Formula; Space group; Functional; Result
monoclinic FeMgNd₂O₆; No. 14; r2SCAN+U; "shortest Fe–O bond length 1.86 angstrom; shortest Mg–O bond length 2.00 angstrom; shortest Nd–O bond length 2.37 angstrom"
HfZrNi2; Amm2; r2SCAN meta-GGA; "distance between nearest nickel atoms 2.61 angstrom; shortest Hf–Ni bond length 2.65 angstrom; shortest Zr–Ni bond length 2.65 angstrom"